DFT results

Compound; Symmetry; System; Method; Remark; Result
ReBiO4; Cmcm, No. 63; -; DFT (PBEsol); -; electronic density of states near the Fermi level (within about 0.4 eV) 0.233 states/eV per atom
palladium disulfide; Pbca, No. 61; -; LDA (VWN); -; electronic density of states near the Fermi level (within about 0.4 eV) 0.228 states/eV per atom
RuCoNi2Si8; P2/m, No. 10; at a pressure of 7.5 GPa; WC; -; electronic density of states near the Fermi level (within about 0.4 eV) 0.266 states/eV per atom
Co2Pd3Si10; I4/mmm; -1.6% biaxial strain in the (001) plane; r2SCAN meta-GGA; -; "electronic density of states near the Fermi level (within about 0.4 eV) 0.262 states/eV per atom; E_strain 2.699 meV atom⁻¹; average of the two in-plane principal stresses (tension taken as positive) -1.639 GPa"
Hf3NbO8; P-4m2, No. 115; -; DFT (PBE); doubtful; electronic density of states near the Fermi level (within about 0.4 eV) 0.261 states/eV per atom
NbSeTe; P-6m2, No. 187; P-6m2-type order, 35% pairs of dissimilar atoms; rVV10; doubtful; electronic density of states near the Fermi level (within about 0.4 eV) 0.806 states/eV per atom
Mo3Al8; C2/m, No. 12; -2% uniaxial strain parallel to [010]; r2SCAN meta-GGA; -; "electronic density of states near the Fermi level (within about 0.4 eV) 0.179 states/eV per atom; E_strain 4.048 meV atom⁻¹; σ (uniaxial, tension positive) -4.319 GPa"
CsTlNb2O7; P4/mmm, No. 123; -; DFT (PBEsol); doubtful; electronic density of states near the Fermi level (within about 0.4 eV) 0.289 states/eV per atom
ZrTi7N4; Cm; +1% biaxial strain in the (001) plane; DFT-LDA; -; electronic density of states near the Fermi level (within about 0.4 eV) 0.538 states/eV per atom
Ti5Ge3; P63/mcm; +2% biaxial strain in the (0001) plane; DFT (PBEsol); -; "electronic density of states near the Fermi level (within about 0.4 eV) 0.733 states/eV per atom; E_strain 12.27 meV atom⁻¹; average of the two in-plane principal stresses (tension taken as positive) 6.858 GPa"
Ni9Pt2Pd; P4/mmm, No. 123; -; r2SCAN meta-GGA; -; "electronic density of states near the Fermi level (within about 0.4 eV) 1.183 states/eV per atom; near-EF spin polarization -74.56 %; largest on-site spin moment 0.878 μ_B"
TiNbO4; I4_1/a, No. 88; -; r2SCAN meta-GGA; -; electronic density of states near the Fermi level (within about 0.4 eV) 0.598 states/eV per atom